At the RPBE//r2SCAN+rVV10 level, the reaction Hf* + 4 F* + CH4(g) → Hf vacancy + HfF3(CH3)(g) + HF(g) at a top Hf atom (originally bonded to 6 F) on HfF4(100) (1.52 nm² cell) (remark: r2SCAN+rVV10 missed its lab check on which materials etch) shows an overall reaction energy, normalized per atom removed of 3.00 eV. At the r2SCAN+rVV10 level, the etch reaction 1/2 Al2O3(s) + 3 HCl(g) + 2 CO(g) → AlCl3(CO)2(g) + 1.5 H2O(g) of bulk Al2O3 (R-3c) (remark: the last uptake includes an O atom's return to its site) shows an overall reaction energy, normalized per atom removed of 0.57 eV. According to RPBE//r2SCAN+rVV10, the etch reaction ZnF2(s) + H2(g) → ZnHF(g) + HF(g) of ZnF2 (bulk) (P42/mnm) (remark: only r2SCAN+rVV10 has a lab check's verdict) has an overall reaction energy, normalized per atom removed of 1.45 eV. According to rev-vdW-DF2//r2SCAN+rVV10, the reaction Hf* + 4 F* + 4 HBr(g) → Hf vacancy + HfBr4(g) + 4 HF(g) at a top Hf atom (originally bonded to 6 F) on (100) surface of HfF4 (lateral cell area of 1.52 nm²) (remark: r2SCAN+rVV10 missed its lab check on which materials etch) has an overall reaction energy, normalized per atom removed of 3.56 eV. According to ωB97M-V//r2SCAN+rVV10, the reaction La* + 3 F* + HCOOH(g) → La vacancy + LaF2(HCOO)(g) + HF(g) at a top La atom (originally bonded to 9 F) on (0001) surface of LaF3 (lateral cell area of 1.33 nm²) (remark: r2SCAN+rVV10 missed its lab check on which materials etch) has an overall reaction energy, normalized per atom removed of 6.27 eV. At the r2SCAN+rVV10 level, the reaction Ni* + 2 Cl* + 2 CH3SH(g) → Ni vacancy + Ni(SCH3)2(g) + 2 HCl(g) at a top Ni atom (originally bonded to 5 Cl) on (10-14) surface of NiCl2 (lateral cell area of 1.44 nm²) (remark: this method missed its lab check on which materials etch; another spin state is close in energy) shows an overall reaction energy, normalized per atom removed of 4.18 eV. According to rev-vdW-DF2//r2SCAN+rVV10, the reaction Zr* + 4 F* + 3 Ga(NMe2)3(g) → Zr vacancy + ZrF(NMe2)3(g) + 3 GaF(NMe2)2(g) at a top Zr atom (originally bonded to already come out onto the surface, 6.4 Å from its site, and has 6 F) on fluorinated m-ZrO2(-111) with 18.0 F/nm² (after surface restructuring, in a cell of 1.33 nm²) (remark: r2SCAN+rVV10 missed its lab check on which materials etch; the surface has many rebuilt forms, and lower ones may exist; the surface is metastable, as it has a lower form) has an overall reaction energy, normalized per atom removed of 3.34 eV. At the r2SCAN+rVV10 level, the etch reaction Ni(s) + 2 PF3(g) → Ni(PF3)2(g) of bulk nickel (Fm-3m) shows an overall reaction energy, normalized per atom removed of 1.09 eV. At the HSE06-D3(BJ)//r2SCAN+rVV10 level, the etch reaction ScF3(s) + Hacac(g) → ScF2(acac)(g) + HF(g) of ScF3 (bulk) (Pm-3m) (remark: only r2SCAN+rVV10 has a lab check's verdict) shows an overall reaction energy, normalized per atom removed of 2.76 eV. According to r2SCAN+rVV10, the reaction Sn* + 4 F* + 4 SiCl4(g) → Sn vacancy + SnCl4(g) + 4 SiFCl3(g) at a top Sn atom (originally bonded to 5 O and 1 F) on fluorinated rutile SnO2(110), with 9.3 F per nm² (1.29 nm² cell) (remark: this method missed its lab check on which materials etch; sensitive to the slab's thickness; the last uptake includes an O atom's return to its site) has an overall reaction energy, normalized per atom removed of 2.32 eV. According to r2SCAN+rVV10, the reaction Ti* + 4 Hhfac(g) → Ti vacancy holding 4 H + Ti(hfac)4(g) at a top Ti atom (originally bonded to 5 O) on clean rutile TiO2(110) surface (lateral cell area of 1.15 nm²) (remark: this method missed its lab check on which materials etch; sensitive to the slab's thickness) has an overall reaction energy, normalized per atom removed of -1.92 eV. At the rev-vdW-DF2//r2SCAN+rVV10 level, the reaction Mg* + 2 F* + 2 HNMe2(g) → Mg vacancy + Mg(NMe2)2(g) + 2 HF(g) at a top Mg atom (originally bonded to 5 F) on MgF2(110) (1.58 nm² cell) (remark: r2SCAN+rVV10 missed its lab check on which materials etch) shows an overall reaction energy, normalized per atom removed of 8.24 eV. According to HSE06-D3(BJ)//r2SCAN+rVV10, the reaction Hf* + 4 F* + TMEDA(g) → Hf vacancy + HfF4(TMEDA)(g) (TMEDA = tetramethylethylenediamine) at a top Hf atom (originally bonded to already come out onto the surface, 6.3 Å from its site, and has 6 F) on fluorinated m-HfO2(-111) with 18.3 F/nm² (after surface restructuring, in a cell of 1.31 nm²) (remark: not checked against measurements; the surface has many rebuilt forms, and lower ones may exist; the surface is metastable, as it has a lower form) has an overall reaction energy, normalized per atom removed of 0.72 eV. At the ωB97M-V//r2SCAN+rVV10 level, the reaction Ga* + 3 F* + 3 CH3OH(g) → Ga vacancy + Ga(OCH3)3(g) + 3 HF(g) at a top Ga atom (originally bonded to 3 F and 2 O) on fluorinated β-phase Ga2O3(010) with 11.6 F per square nanometre (lateral cell area of 1.37 nm²) (remark: r2SCAN+rVV10 missed its lab check on which materials etch; the surface is metastable, as it has a lower form) shows an overall reaction energy, normalized per atom removed of 5.70 eV. At the ωB97M-V//r2SCAN+rVV10 level, the reaction Mg* + 2 Cl* + 2 H2(g) → Mg vacancy + MgH2(g) + 2 HCl(g) at a top Mg atom (originally bonded to 5 Cl) on MgCl2(10-14) (1.56 nm² cell) (remark: r2SCAN+rVV10 missed its lab check on which materials etch) shows an overall reaction energy, normalized per atom removed of 7.08 eV. According to rev-vdW-DF2//r2SCAN+rVV10, the reaction Zr* + 4 F* + HCOOH(g) → Zr vacancy + ZrF3(HCOO)(g) + HF(g) at a top Zr atom (originally bonded to 6 F) on beta-ZrF4 (100) (lateral cell area of 1.54 nm²) (remark: r2SCAN+rVV10 missed its lab check on which materials etch) has an overall reaction energy, normalized per atom removed of 2.85 eV. At the rev-vdW-DF2//r2SCAN+rVV10 level, the etch reaction GaF3(s) + 2 PMe3(g) → GaF3(PMe3)2(g) of GaF3 (bulk) (R-3c) (remark: only r2SCAN+rVV10 has a lab check's verdict) shows an overall reaction energy, normalized per atom removed of -0.11 eV. At the RPBE//r2SCAN+rVV10 level, the reaction Hf* + 4 F* + 2 HCl(g) → Hf vacancy + HfF2Cl2(g) + 2 HF(g) at a top Hf atom (originally bonded to 6 F) on glassy HfOF2 (lateral cell area of 1.39 nm²) (remark: r2SCAN+rVV10 missed its lab check on which materials etch; one site of one small amorphous model) shows an overall reaction energy, normalized per atom removed of 1.19 eV. According to HSE06-D3(BJ)//r2SCAN+rVV10, the reaction In* + 3 HCl(g) + 2 NH3(g) → In vacancy holding 3 H + InCl3(NH3)2(g) at a top In atom (originally bonded to 5 O) on bare bixbyite In2O3(111) (1.78 nm² cell) (remark: not checked against measurements) has an overall reaction energy, normalized per atom removed of -3.65 eV. At the HSE06-D3(BJ)//r2SCAN+rVV10 level, the reaction In* + 3 F* + 3 HNMe2(g) → In vacancy + In(NMe2)3(g) + 3 HF(g) at a top In atom (originally bonded to 6 F) on (01-12) surface of InF3 (lateral cell area of 1.17 nm²) (remark: r2SCAN+rVV10 missed its lab check on which materials etch) shows an overall reaction energy, normalized per atom removed of 6.47 eV. According to RPBE//r2SCAN+rVV10, the reaction Al* + 3 F* + HI(g) → Al vacancy + AlF2I(g) + HF(g) at a top Al atom (originally bonded to 5 F) on α-AlF3(01-12) (CN = 5 site) (lateral cell area of 1.92 nm²) (remark: r2SCAN+rVV10 missed its lab check on which materials etch) has an overall reaction energy, normalized per atom removed of 3.51 eV. According to r2SCAN+rVV10, the etch reaction SrF2(s) + Hacac(g) → SrF(acac)(g) + HF(g) of bulk SrF2 (Fm-3m) has an overall reaction energy, normalized per atom removed of 4.14 eV. According to ωB97M-V//r2SCAN+rVV10, the etch reaction SnF4(s) + HNMe2(g) → SnF3(NMe2)(g) + HF(g) of SnF4 (bulk) (I4/mmm) (remark: only r2SCAN+rVV10 has a lab check's verdict) has an overall reaction energy, normalized per atom removed of 2.25 eV. According to RPBE//r2SCAN+rVV10, the reaction Mo* + 3 Hacac(g) → Mo(acac)3(g) + 1.5 H2(g) at the added Mo atom (originally bonded to 4 Mo) on Mo(110) with an adatom (lateral cell area of 1.75 nm²) (remark: not checked against measurements) has an overall reaction energy, normalized per atom removed of -0.82 eV.